- the reaction Mo(PhEt)2* → Mo(cyclo[C(CHCH3)CHCHCHCHCH])(PhEt)* + H* on Mo(110) precovered with 4.6 H per nm², 1.75 nm² cell, PhEt: ethylbenzene: harmonic transition-state theory on r²SCAN+rVV10//rev-vdW-DF2 (remark: the same calculation in rev-vdW-DF2 missed its lab check on clean surfaces' barriers; any barrier to entering the layer is left out; may be too fast, as any rise to the separated fragments isn't counted) log10 of the reaction probability per collision from the gas (300 °C, if the layer doesn't block it) 0.0